First-principles data

r2SCAN meta-GGA gives the beryllium-silicon pair (BeGa–SiGa) in monoclinic gallium oxide (net charge 0, at the Ga lattice position having 4 O atoms 1.84 to 1.87 Å away) (remark: such values missed their lab check, which had only other elements) an initial-state Ga 2p binding-energy shift from the perfect crystal (one atom 4.5 Å from the defect's centre) of 0.31 eV.